At the rVV10 level, a 2D form of 4Hb-TaS2 (thickness of 3 layers) shows a density of states within about 0.2 eV of the Fermi level of 0.587 states/eV per atom.